Calculated properties

compound	symmetry	case	functional	remark	result	experimental value
cadmium tin antimonide CdSnSb2	-	thin (110)-oriented layer, around 14 angstroms thick, outermost antimony swapped out for bismuth	HSEsol	-	calculated band gap 0.57 eV	-
Co2Pt2Ni7 intermetallic	C2/m	-	PET-OMat-S (machine-learned potential)	without LO-TO splitting	highest-frequency Γ mode without LO–TO splitting 267 cm^-1	-
BaSiP2O8	C2/m	As substituting for P, 1 in 8	r2SCAN+D3(BJ)	-	substitution energy 4.26 eV	-
H6PNO4	I-42d	Si substituting for P, 1 in 4	PBEsol+D3(BJ)	doubtful: the cell's symmetry or starting geometry may have kept it from a lower structure	calculated max. energy gap near EF 5.330 eV; calculated HOMO-LUMO gap 0.000 eV	undoped H6PNO4 (I-42d): optical gap 6.8 eV (approximate one-photon absorption edge)
Sc3RhIn3Sn2 intermetallic	P-62m	(10-10)-oriented surface, film thickness 19.0 Å	HSE06	doubtful: it includes the strain energy of another functional's geometry	E_surf 0.79 J m-2	-
francium potassium chromium oxide FrK2CrO4	I-42m	(100)-oriented surface, film thickness 12.7 Å	PBEsol	-	electron work function 2.43 eV	-
MnFe6Ga intermetallic	P-6m2	-	PET-OMat-S (machine-learned potential)	-	Hill-averaged shear modulus GH 77.98 GPa; isotropic Young's modulus in the Voigt–Reuss–Hill (VRH) scheme 199.8 GPa; C11 261.0 GPa; C12 111.6 GPa; C13 85.69 GPa; C33 279.5 GPa	-
wurtzite zinc selenide	P6_3mc	palladium-for-zinc substitution, 1 out of 18	HSE06	-	net spin magnetisation per cell 2 μ_B; largest on-site spin moment 0.892 μ_B	-
RhPd3Au5 intermetallic	Imm2	-	MACE-MPA-0 (machine-learned potential)	-	Hill-averaged shear modulus GH 40.89 GPa; isotropic Young's modulus in the Voigt–Reuss–Hill (VRH) scheme 112.2 GPa; highest Γ-point phonon frequency of the simulation cell 155.2 cm^-1; excess enthalpy over a mechanical mixture of I4/mmm RhPd8 and I4/mmm RhAu8 -44.32 meV per atom; Poisson's ratio (Hill) 0.372; speed of sound (longitudinal, polycrystalline) 3.594 km/s	-
Rb2Ag2ZrSe2Te2	C2	Ba substituting for Rb, 1 in 8	PBEsol	doubtful	net spin magnetisation per cell 0.480 μ_B; largest on-site spin moment 0.082 μ_B	-
ZrRh2Cu intermetallic	Fm-3m	neutral missing copper atom, 32-atom supercell	HSE06	-	electronic density of states near the Fermi level (within about 0.4 eV) 0.447 states/eV per atom	-
rubidium thallium cadmium selenide RbTlCdSe2	C2/m	(010)-oriented surface, film thickness 8.8 Å	PBEsol	-	EA 2.35 eV	-